formula; space group; functional; result; measured
Sc5Ru; Cmmm; DFT (r2SCAN); "Fermi velocity (RMS average) 2.10 10⁵ m/s; Drude plasma frequency for E ∥ a 2.07 eV; ħω_p,b 1.58 eV; intraband plasma frequency for c-axis polarisation 2.26 eV"; -
Zr6CuPb2; #189; Eliashberg theory (on r2SCAN's linear response, with PBEsol's spin-orbit correction); "λep⟨(ħω)²⟩ in r²SCAN, including any correction for spin–orbit coupling 102 meV²; logarithmic average phonon frequency ω_log in r2SCAN, including any spin-orbit correction 11.6 meV"; -
YB6; Pm-3m; DFT-PBEsol; cell volume per atom 9.7 Å3/atom; -
Ca4MnO5; #12; DFT (r2SCAN); "maximum local magnetic moment 4.30 μ_B; saturation magnetisation μ_0M_s 0.00 T; magnetic energy difference ΔE = E_other − EFM (lowest-energy other order) -5 meV per magnetic atom"; -
MnCuSb2; P-3m1; DFT (r2SCAN); magnetic moment per atom 0.00 μB/atom; -
Cu2MgSnTe4; #121; hybrid DFT (HSE06); "κ_lat (a axis, 300 K, HSE06 BTE) 5.79 W/m·K; phononic thermal conductivity κph parallel to the crystallographic b axis at room temperature from the BTE at the HSE06 level 5.79 W/m·K; phonon thermal conductivity along c at room temperature from Boltzmann transport calculations with the HSE06 hybrid functional 5.02 W/m·K; MFP below which phonons contribute 50% of κ_lat at room temperature (HSE06, BTE) 112.4 nm; isotopically pure mean κL at room temperature (HSE06, BTE) 5.63 W/m·K; τ_4ph⁻¹/τ_tot⁻¹ for heat-carrying phonons at room temperature (HSE06, Boltzmann equation) 18.4 %"; -
LiMnVF6; #150; r2SCAN+U; "density ρ 3.61 g/cm^3; decomposition energy ΔEd (compound minus competing phases) 10 meV/atom"; density 3.705 g/cm³ (trigonal, LiMnGaF6 type, X-ray density)
Sr2SiS4; P21/m; DD-r2SCANH with spin-orbit coupling; excess of the smallest direct bandgap over the fundamental bandgap at the DD-r2SCANH level 0.16 eV; -
CuFeO3; #148; r2SCAN+U; incompressibility 209 GPa; -
Mg3In2S6; #12; DFT-PBEsol; "density ρ 3.75 g/cm^3; decomposition energy ΔEd (compound minus competing phases) 56 meV/atom"; -
ZnAlPSe; #160; DFT (r2SCAN); "lattice thermal conductivity κa at room temperature from r2SCAN BTE calculations 26.86 W/m·K; lattice contribution to the thermal conductivity along b at room temperature (Boltzmann transport, r2SCAN meta-GGA) 26.86 W/m·K; c-axis lattice thermal conductivity at room temperature from the Boltzmann transport equation with r2SCAN 20.03 W/m·K; mean free path above which phonons carry half of the heat at room temperature (Boltzmann transport, r²SCAN) 135.7 nm; direction-averaged phonon thermal conductivity of the isotopically pure crystal at room temperature from the Boltzmann transport equation with r2SCAN 25.94 W/m·K; four-phonon contribution to the total scattering rate of heat-carrying phonons at room temperature (BTE, r2SCAN) 12.0 %"; -
PdSe2O5; #15; r2SCAN with independent particles and HSE06's gap, at long wavelengths; "independent-particle birefringence Δn in the long-wavelength limit 0.039; index of refraction n(λ → ∞) at the independent-particle level 2.03"; -